DFT results

At the DFT (r2SCAN) level, LaYAuGa (F-43m) shows a free-carrier plasma frequency of 3.17 eV, a square root of the mean-square Fermi velocity of 4.28 ×10⁵ m/s and a ρλ of 24.6 ×10⁻¹⁶ Ω m². At the DFT (r2SCAN) level, intermetallic Nb2Mn3Rh (P63/mmc, no. 194) shows a modulus of elasticity in shear of 94.9 GPa, an E of 235 GPa, a Poisson's ratio ν of 0.24, a mass per unit volume of 8.43 g/cc, a modulus of hydrostatic compression of 150 GPa and a universal anisotropy index A^U of 0.04. At the r2SCAN+U level, Fe7(PO4)6 (P-1, no. 2) shows a total magnetic moment per atom of 0.00 μ_B/atom. According to DFT (r2SCAN), Ni6GaTe2 (I4mm) has a CIELAB lightness L* of 83, an a* coordinate in CIELAB color space of -1, a CIELAB b* of 12 and a C*_ab of 12. At the DFT (r2SCAN) level, Ni4Ga3 (R-3) shows an electric field gradient V_zz at Ga of -2.12 ×10²¹ V/m², an electric field gradient asymmetry η at the gallium nucleus of 0.37, a magnitude of C_Q(Ga) of 8.78 MHz and a highest NQR transition frequency for Ga of 4.49 MHz. At the DFT (r2SCAN) level, YMn3Ge2 (C2/m) shows a total magnetic moment per atom of 0.00 μ_B/atom. At the DFT (r2SCAN) level, Zr5CP3 (P63/mcm, no. 193) shows a modulus of elasticity in shear of 95.7 GPa, an E of 239 GPa, a Poisson's ratio ν of 0.25, a mass per unit volume of 6.34 g/cc, a modulus of hydrostatic compression of 158 GPa and a universal anisotropy index A^U of 0.35. At the r2SCAN+rVV10 level, C7H6HgI2N2 (P21/c, no. 14) shows a nearest-neighbour N–H distance of 1.02 Å, a nearest-neighbour C–H distance of 1.08 Å, a nearest-neighbour C–N distance of 1.32 Å, a nearest-neighbour Hg–N distance of 2.32 Å and a nearest-neighbour Hg–I distance of 2.67 Å.